DFT results

IrPt2Ga8 (space group C2/m) by r²SCAN => plasma energy 4.55 eV, root mean square (RMS) electron velocity on the Fermi surface 7.19 ×10⁵ m/s, ρ0 × λ 18.2 ×10⁻¹⁶ Ω m², minimum plasma frequency 3.92 eV, ħω_p (max) 5.37 eV, ρλ product along the best axis 14.1 ×10⁻¹⁶ Ω m²
ScRuIr₂B (space group P4/mmm, no. 123) by r²SCAN => per-atom electron population of the occupied Sc(3d) states 1.7, centroid of the occupied Sc 3d PDOS (EF = 0) -2.50 eV, per-atom electron population of the occupied Ru(4d) states 7.3, centroid of the occupied Ru 4d PDOS (EF = 0) -2.42 eV, per-atom electron population of the occupied Ir(5d) states 7.9, centroid of the occupied Ir 5d PDOS (EF = 0) -3.35 eV
K₄MgCl₆ (space group R3̄c, no. 167) by r2SCAN+rVV10 => nearest-neighbour Mg–Cl distance 2.53 Å, nearest-neighbour K–Cl distance 3.03 Å
Mo₂Zn₂Al₇ (space group C2/m, no. 12) by r²SCAN => λ at the reflectance dip 700 nm, reflectivity at the dip 43 %